A C atom (bonded to 1 H at 1.09 Å and 3 C at 1.63 to 1.65 Å; 1.5 Å from the defect's centre; 0.9 Å into the 4H-SiC from the interface at the Si face (0001) of 4H-SiC) at a regular C-C bond with added H (charge +1; 0.2 Å into the 4H-SiC from the interface at the Si face (0001) of 4H-SiC) in a stack of 4H-SiC with SiO2 films on its polar faces (model 4) was studied in HSE (remark: one small model of the interface; the passivant doesn't stay bonded at the defect), where its IAO-derived net atomic charge q(C) in the ground state equals -0.09 e.